Simulation summary

monoclinic HfO2 (P21/c), Tc on Hf's site, net spin 0 μB at charge -3 and 1 μB at charge -4, in a metastable form at charge -3 / DFT-HSE06 (remark: one charge is never the lowest (negative U); a lower electronic state was found; such energies were too low in their lab check) / Eem for electron capture at q = -3 (vertical, if radiative) 0.70 eV / vertical photoionization energy for electron emission from charge state -4 2.77 eV